HSE06 hybrid DFT gives Ir<sub>2</sub>As<sub>2</sub>TeSe (P2<sub>1</sub>, #4) (remark: doubtful: it includes the strain energy of another functional's geometry) a mixing energy relative to IrAsTe and IrAsSe in the P213 structure of 28.68 meV/atom.
SevenNet-0 (machine-learned potential) gives IrPS (P2<sub>1</sub>3, #198) (uniaxial strain ε = +2.4% along [001]) a cell volume per atom of 15 Å³ per atom.